baddeleyite-type hafnia, N–N defect pair (N_i–N_i), q = -1, point group C_i; PBEsol at r2SCAN's lattice; bond length N-N (at the defect) 1.165 Å